DFT results

Within r2SCAN meta-GGA, La₃Ni₆Zn₅ (No. 71) is found to have a formation energy of -0.34 eV/atom.
Within RPBE, the (111) surface of L12 FePt3 (Pm-3m) is found to have an adsorption energy of H by RPBE of -0.35 eV, an adsorption energy of N by RPBE of 0.69 eV and an adsorption energy of H less that of N by RPBE of -1.037 eV.
Within r2SCAN meta-GGA, Nd₅Ge₃N (No. 193) is found to have a bulk modulus of 77 GPa.
Ta₂Cr (No. 136) was studied in r²SCAN+rVV10, where its formation energy equals 0.08 eV/atom.
HfNbC (No. 31) was studied in r2SCAN meta-GGA, where its shear modulus equals 109 GPa and its Young's modulus equals 278 GPa.
The (11-21) facet of LaPdPb (No. 189) was studied in RPBE, where its adsorption energy of H by RPBE equals -0.40 eV, its adsorption energy of CO by RPBE equals -0.79 eV and its adsorption energy of H less that of CO by RPBE equals 0.39 eV.
Ta₃AlB₈ (No. 191) was studied in r²SCAN, with faces that a learned potential relaxed and DFT didn't, where its formation energy of a 5 nm particle, from slabs that a learned potential relaxed and DFT didn't equals -0.332 eV per atom.
Er₂ZnS₄ (No. 62) was studied in DD-RSH-CAM (remark: 4f levels left out), where its computed excess of the least direct gap over the band gap by DD-RSH-CAM equals 0.00 eV.
LiCaSb (No. 62) was studied in r2SCAN meta-GGA, where its energy of the cheapest swap of two unlike atoms equals 1.25 eV.
Within r2SCAN meta-GGA, the (001) facet of Ca₂PbN₂ (No. 135) is found to have an ionization energy of 3.80 eV.
Within HSE06 hybrid DFT, PbAs₂O₆ (No. 162) is found to have a computed least direct gap of 4.21 eV and a computed band gap with spin-orbit coupling of 3.64 eV.
The (211) facet of L21 Ni₂TaAl (spin-unpolarized) was studied in r2SCAN meta-GGA, where its work function equals 4.23 eV.
Sc3IrSi3 (Pnma) was studied in r2SCAN meta-GGA, where its density equals 5.73 g/cm³, its energy above competing phases equals -14 meV/atom, its cohesive energy equals 5.78 eV/atom and its states at Fermi level equals 0.48 per eV per atom.
Within r2SCAN meta-GGA, the (011) surface of Pr2Co2Al (Immm) is found to have a surface energy of 0.97 J/m2.
Ca₂InN (No. 63) was studied in RPBE, where its adsorption energy of N by RPBE equals 0.43 eV.
Within r²SCAN+rVV10, the (110) surface of Cd4SeS3 (P-43m) (atoms: as cut) is found to have a semilocal ionisation energy of 5.44 eV and a semilocal electron affinity of 4.08 eV.
ilmenite-type MnVO₃ (No. 2) was studied in r²SCAN+U, where its bulk modulus equals 167 GPa.
The (10-10) surface of Zr5Sb3P (P63/mcm) was studied in r2SCAN meta-GGA, where its work function equals 4.23 eV.
Within r2SCAN meta-GGA, Mo3MnB4 (Pmm2) is found to have a density of 8.07 g/cm³, an energy above competing phases of 10 meV/atom, a cohesive energy of 6.11 eV/atom and a states at Fermi level of 0.32 per eV per atom.
Within r2SCAN meta-GGA, the (100) surface of Sc2O (I41/amd) is found to have a work function of 2.65 eV.
Within r2SCAN meta-GGA, V₃₂N₃ (No. 10) is found to have a bulk modulus of 208 GPa.
Within the study of a defect (r²SCAN+rVV10, against HSE06's band edges), a Mo_Ta center in Ta₂W₂O₁₁ (No. 166) is found to have a defect's formation energy in mid-gap, under the growth that favours it of -0.43 eV.
Within HSE06 hybrid DFT, K₂ZnGeH(SH)S₃ (No. 2) is found to have a computed least direct gap of 4.12 eV and a computed band gap with spin-orbit coupling of 4.11 eV.
GaZr3N4 (Pm-3m) was studied in r²SCAN+rVV10, where its net magnetic moment equals 0.00 μB/atom.